Calculated properties

Calculations on the etch step (*O)2(*S)SiF + HCl(g) → (*O)2SiClF + *SH (HCl breaking the Si-S back bond; S in place of one of the site's O neighbours) on SiO2(101) surface in the α-cristobalite phase with a silanol number of 4.9 OH/nm² (single silanols) (simulation box with 1.63 nm² in-plane area) with r²SCAN+rVV10 (remark: this method missed its lab check on barriers) yield an activation barrier (from the adsorbed state) of 1.25 eV, a transition-state energy (relative to the separated reactants) of 0.94 eV, a reverse barrier of 0.36 eV and an overall barrier (largest rise from any state to a later one) of 1.25 eV.
With HSE06-D3(BJ)//r²SCAN+rVV10 with a ωB97M-V cluster correction, we obtain for the reaction Si2H5* + H* → SiH2* + SiH4(g) (elimination from an adsorbed fragment; the group's SiH3 leaves with the other site's H) at two neighbouring atoms of a step's edge (Si-Si2H5 and Si-H) on otherwise H-passivated Si(001)-2×1 surface with non-rebonded SB steps (slab model with a 4.73 nm² lateral cell) (remark: not checked against measurements) an activation barrier of 2.83 eV and a reverse barrier (from the adsorbed products) of 0.40 eV.